Simulation summary

* orthorhombic Cs₃AuGe₄ (Pmmn): r2SCAN shear modulus 9 GPa, Young's modulus 24 GPa
* K2PdSe2 (Immm): r2SCAN+rVV10 shear modulus 18 GPa, Young's modulus 45 GPa
* ScS (P63/mmc): r2SCAN shear modulus 65 GPa, Young's modulus 163 GPa
* tetragonal Mg₇Pt₂Au₂ (I4/mmm): r2SCAN shear modulus 32 GPa, Young's modulus 85 GPa
* rhombohedral Ni₄Ga₃Ge (R3): r2SCAN shear modulus 75 GPa, Young's modulus 194 GPa
* orthorhombic ZrWRe (Imma): r2SCAN shear modulus 80 GPa, Young's modulus 217 GPa
* rhombohedral Si₂BAs (R3m): r2SCAN shear modulus 86 GPa, Young's modulus 203 GPa
* tetragonal Sr₄As₂O (I4/mmm): PBEsol shear modulus 35 GPa, Young's modulus 85 GPa
* orthorhombic MgFeTi₄O₁₀ (Amm2): r2SCAN+U shear modulus 72 GPa, Young's modulus 191 GPa
* trigonal BaPtTeO₆ (P312): r2SCAN shear modulus 41 GPa, Young's modulus 108 GPa
* padmaite (BiPdSe): PBEsol shear modulus 31 GPa, Young's modulus 84 GPa
* tetragonal Mg₂ZrSn (P4/nmm): r2SCAN shear modulus 18 GPa, Young's modulus 49 GPa
* orthorhombic DyIrGe (Pnma): r2SCAN shear modulus 70 GPa, Young's modulus 182 GPa
* CdIn7 (Fm-3m): r2SCAN shear modulus 4 GPa, Young's modulus 13 GPa
* bromellite (BeO): r2SCAN shear modulus 167 GPa, Young's modulus 402 GPa; vs measured: shear modulus 162 GPa (bromellite, 298 K), Young's modulus 350 GPa (wurtzite, ceramic)
* Ni9O10 (P-1): r2SCAN shear modulus 94 GPa, Young's modulus 243 GPa
* orthorhombic Y₂Cu₂Ge₃ (Cmcm): r2SCAN shear modulus 68 GPa, Young's modulus 167 GPa
* hexagonal BaAg₄Al₆ (P6̄m2): r2SCAN shear modulus 37 GPa, Young's modulus 96 GPa
* Nd3GaO6 (Cmc21): r2SCAN shear modulus 56 GPa, Young's modulus 148 GPa
* tetragonal ordered Mg₀.₅Hg₀.₂₅Cd₀.₂₅Se (I4̄): r2SCAN+rVV10 shear modulus 15 GPa, Young's modulus 42 GPa
* hexagonal LaSeF (P6₃/mmc): r2SCAN shear modulus 45 GPa, Young's modulus 115 GPa
* rhombohedral AlSbO₃ (R3̄): r2SCAN+rVV10 shear modulus 35 GPa, Young's modulus 86 GPa
* LaMnFeSi2 (I-4m2): r2SCAN shear modulus 72 GPa, Young's modulus 172 GPa
* trigonal Sc₃AsSe₂ (P3̄m1): r2SCAN shear modulus 53 GPa, Young's modulus 131 GPa